Calculated properties

According to HSE06 hybrid DFT, a P-for-Sb substitution in enargite-type Cu$_{3}$SbS$_{4}$ (1 of 4 replaced) has a density of states within about 0.4 eV of the Fermi level of 0.003 states/eV per atom. According to HISS, trigonal Zr$_{10}$Ga$_{6}$C in #162 has a density of states within about 0.4 eV of the Fermi level of 0.546 states/eV per atom. According to r2SCAN+SOC, orthorhombic YRhGe in #62 (remark: doubtful: it includes the strain energy of another functional's geometry) has a formation energy of -1.06 eV/atom. At the r2SCAN meta-GGA level, monoclinic PtRh$_{2}$CoAl$_{4}$ in #12 shows a calculated band gap of 0.00 eV. At the LDA (VWN) level, PrCuSb2 in P4/nmm shows a density of states within about 0.2 eV of the Fermi level of 3.295 states/eV per atom, a spin polarisation near the Fermi level of 88.97 % and a largest spin moment on one atom of 1.976 μB. At the HISS level, a Pt-for-vanadium substitution (12-fold site) in tetragonal V$_{5}$Se$_{4}$ in #87 (1 of 15 replaced) (remark: doubtful: a missing or small moment may come from starting with too little spin, or none) shows a density of states within about 0.4 eV of the Fermi level of 0.334 states/eV per atom. At the HSE06 hybrid DFT level, a neutral Fe-on-I antisite in K2FeO6I in Fm-3m (40-atom cell, from the pure elements) (remark: not the ground state; doubtful: it includes the strain energy of another functional's geometry) shows a formation energy of 1.82 eV. According to r2SCAN+D3(BJ), a nanosheet of monoclinic LiTlCl$_{4}$ in #12 (N = 2 layers) (remark: doubtful) has a hole mass (harmonic mean over directions) of 1.453 m_e. At the r2SCAN meta-GGA level, La2Si2O7 in P43212 shows a formation energy of -3.42 eV/atom. According to HSE06 hybrid DFT, a neutral Cu monovacancy in hexagonal La$_{2}$CuAl$_{3}$ in #194 (supercell size: 36 atoms, reference: pure elements) (remark: doubtful: it includes the strain energy of another functional's geometry) has a formation energy of 1.69 eV. According to PET-OMat-S (machine-learned potential), In substituting for Sn (next to 2 Ge and 2 Si) in SnGe4Si in P1 (1 in 4) has a substitution energy of 0.41 eV. At the PET-OMat-S (machine-learned potential) level, rhombohedral ordered In$_{0.2}$Ga$_{0.8}$P in #160 shows a shear modulus (Hill average) of 43.80 GPa, a Young's modulus (Hill average) of 109.0 GPa, an elastic constant C11 of 134.6 GPa, an elastic constant C12 of 41.50 GPa, an elastic constant C13 of 34.38 GPa and an elastic constant C33 of 151.8 GPa. At the HISS+SOC level, the (11-20) surface of BaTlAs in P3m1 (9.2 Å film) (remark: doubtful: it includes the strain energy of another functional's geometry) shows a surface energy of 0.44 J/m2. According to r2SCAN+rVV10, a S-for-B substitution in tetragonal ThRh$_{2}$B$_{2}$C in #139 (1 of 10 replaced) (remark: doubtful: it includes the strain energy of another functional's geometry) has a substitution energy of 1.26 eV. At the r2SCAN meta-GGA level, the (100) surface of RuPd2NiGe2 in P42/nmc (3.7 Å film) shows a mean distance to the nearest neighbour of 2.437 Å, a distance between the film's outermost nuclei of 2.057 Å and a shortest distance between two atoms of 2.389 Å. According to DFT (PBEsol), tetragonal Pd$_{2}$NiSn in #123 has a volume of 14.7 Å³/atom.